Nb₂Sn₂Te₅SSe₂ (space group Cm) by rev-vdW-DF2 (remark: doubtful: it includes the strain energy of another functional's geometry) -> E_mix (ref. NbSnS₃Se and NbSnTe₃Se, both Pm) 11.54 meV atom⁻¹